* SrCaO2 (space group P-6m2), +2% uniaxial strain along [1-100]: WC directional harmonic mean hole mass ⟨1/m_h*⟩⁻¹ 0.800 m0
* NbOCl₃ (space group P4₂/mnm), external pressure of 4.5 GPa: rSCAN directional harmonic mean hole mass ⟨1/m_h*⟩⁻¹ 1.193 m0
* MoWS₂Se₂ (space group P6̄m2): PBE+D3(BJ) directional harmonic mean hole mass ⟨1/m_h*⟩⁻¹ 0.756 m0
* SrAgSeCl (space group P4/nmm): DFT (PBE) directional harmonic mean hole mass ⟨1/m_h*⟩⁻¹ 0.656 m0, shear modulus (VRH average) 15.54 GPa, Young's modulus (Voigt–Reuss–Hill average) 41.08 GPa, C11 68.54 GPa, C12 22.96 GPa
* Sc₂GaBN₄ (space group Pm): DFT (r2SCAN) directional harmonic mean hole mass ⟨1/m_h*⟩⁻¹ 1.095 m0
* GeSi3O8 (space group C2/m): PBE+D3(BJ) directional harmonic mean hole mass ⟨1/m_h*⟩⁻¹ 1.284 m0
* CsCl-type CsH (space group Pm3̄m): PBE+D3(BJ) directional harmonic mean hole mass ⟨1/m_h*⟩⁻¹ 0.508 m0
* PbCaHf2O6 (space group P4/mmm): DFT (PBEsol) (remark: doubtful) directional harmonic mean hole mass ⟨1/m_h*⟩⁻¹ 1.936 m0
* TiPbY₂O₆ (space group R32): DFT (r2SCAN) directional harmonic mean hole mass ⟨1/m_h*⟩⁻¹ 4.118 m0
* PbZrBa₂O₆ (space group Fm3̄m): optB88-vdW (remark: doubtful) directional harmonic mean hole mass ⟨1/m_h*⟩⁻¹ 1.343 m0
* NbTaAg₂O₆ (space group R3), external pressure of 6 GPa: DFT (PBE) directional harmonic mean hole mass ⟨1/m_h*⟩⁻¹ 1.735 m0
* CaMg₂Cl₆ (space group C2/m): PBE+D3(BJ) directional harmonic mean hole mass ⟨1/m_h*⟩⁻¹ 1.305 m0, shear modulus (VRH average) 11.64 GPa, Young's modulus (Voigt–Reuss–Hill average) 29.46 GPa, Hill-averaged Poisson ratio 0.265
* ZnGeO₂ (space group P4/nmm): DFT (LDA) directional harmonic mean hole mass ⟨1/m_h*⟩⁻¹ 0.890 m0
* MgSiO₃ (space group C2/m), +2% (001) biaxial strain: DFT (PBEsol) (remark: doubtful) directional harmonic mean hole mass ⟨1/m_h*⟩⁻¹ 4.227 m0
* SnSiO₄ (space group I4₁md), -1.2% (001) biaxial strain: DFT (PBEsol) directional harmonic mean hole mass ⟨1/m_h*⟩⁻¹ 1.321 m0, E(ε) − E(0) 3.503 meV atom⁻¹, ⟨σ_∥⟩ (tension positive) -4.335 GPa
* ScGe₂SbTe₅ (space group P3m1): rev-vdW-DF2 directional harmonic mean hole mass ⟨1/m_h*⟩⁻¹ 0.111 m0
* Ba2BiTaO6 (space group Pmm2), +3% uniaxial strain along [001]: GLLB-SC (remark: doubtful) directional harmonic mean hole mass ⟨1/m_h*⟩⁻¹ 1.292 m0
* Li₅SbO₅ (space group C2/m), under uniaxial strain of +1.5% in the [001] direction: GLLB-SC directional harmonic mean hole mass ⟨1/m_h*⟩⁻¹ 1.582 m0
* Sn₂CdPbS₄ (space group C2/m): GLLB-SC directional harmonic mean hole mass ⟨1/m_h*⟩⁻¹ 0.258 m0
* TiSnBa₂O₆ (space group P4/mmm): DFT (PBE) (remark: doubtful) directional harmonic mean hole mass ⟨1/m_h*⟩⁻¹ 1.087 m0
* cubic HfCaO₃: DFT (PBEsol) (remark: doubtful) directional harmonic mean hole mass ⟨1/m_h*⟩⁻¹ 1.226 m0
* TiHfPb₂O₆ (space group I4mm): DFT (PBEsol) directional harmonic mean hole mass ⟨1/m_h*⟩⁻¹ 0.498 m0
* ilmenite SnMgO₃: DFT (LDA) directional harmonic mean hole mass ⟨1/m_h*⟩⁻¹ 1.808 m0
* GaInS₂, nanosheet, fixed InGaSe₂ cell: WC (remark: doubtful) directional harmonic mean hole mass ⟨1/m_h*⟩⁻¹ 2.578 m0